DFT results

DFT-r2SCAN gives Ba1 S4 Sr3(110) surface in P4/mmm, No. 123 (12.2 Å slab) a calculated bandgap energy of 2.7 eV.
WC gives a (001) surface slab of Pt2 Ta1 (thickness ~10 Å, Ni replacing the outermost Pt atoms) a calculated bandgap energy of 0.0 eV.
DFT-HSE06 gives N5 Ti2 V1 Zr2 in I4mm, No. 107 an electronic DOS in a window of about ±0.2 eV centered on the Fermi energy of 0.369 states/eV per atom.
DFT (LDA) gives Cl2 Cu1 F1 Rb1(100) surface in I4/mcm, No. 140 (14.6 Å slab) (remark: doubtful: it includes the strain energy of another functional's geometry) a surface energy γ of 0.3 J/m^2.
DFT-r2SCAN gives Ag1 Zn1 Zr4(110) surface in P4/mmm, No. 123 (9.2 Å slab) a work function Φ of 4.1 eV.
EAM (force field) gives Pd2Au8Ag in C2/m an incompressibility of 165 GPa.
DFT-r2SCAN predicts that Zr5S8 in R-3m (remark: doubtful) has an electronic DOS in a window of about ±0.4 eV centered on the Fermi energy of 0.409 states/eV per atom.
r2SCAN+SOC predicts that Al substituting for Sn in RhSn2 in Fm-3m (1 in 16) has an electronic DOS in a window of about ±0.4 eV centered on the Fermi energy of 0.394 states/eV per atom.